First-principles data

Calculations on the (001) surface plane of Al4 K1 Na3 S6 (#12) with r²SCAN+rVV10 yield an E_surf of 0.62 J m⁻². Calculations on Cd3 Hg1 Te4 (#215) with the study of doping limits (r²SCAN+rVV10, against HSE06's band edges) yield an n-type doping limit (E_CBM − EF) of -0.13 eV and a p-type doping limit relative to the valence band maximum of -0.15 eV. Calculations on Na4 Np1 Se5 (#87) with DFT (r2SCAN) yield a mean atomic volume of 25.3 Å3/atom. Calculations on ScNiB2 (Pnma) with DFT (r2SCAN) yield a shear modulus G of 148 GPa and a tensile modulus of 354 GPa.